Simulation summary

Task: estimate the scalar-relativistic LDA result for a two-atom system of uncharged Ne and Rh in free space (lowest electronic state found, head-on collision, by centre-of-mass energy) (remark: not checked against measurements).
Answer: r_min at 1000 eV 0.4806 Å and r_min at 3000 eV 0.315 Å

Q: What does transition-state theory on ωB97M-V//r²SCAN+rVV10 give for the reaction Si-H* + SiHCl3 → Si-Cl* + SiH2Cl2 on Si(100)-(2×1), with one H on each dimer atom (1.18 nm² cell, gas at 10 Pa) (remark: r2SCAN+rVV10 missed its lab check on sticking probabilities)?
A: The log10 of the net rate per site in s⁻¹ at 150 °C, for this reaction in the absence of competing ones is -16.4, the log10 of the net rate per site in s⁻¹ at 250 °C, for this reaction in the absence of competing ones is -13.2, the log10 of the net rate per site in s⁻¹ at 350 °C, for this reaction in the absence of competing ones is -11.0 and the log10 of the net rate per site in s⁻¹ at 450 °C, for this reaction in the absence of competing ones is -9.4.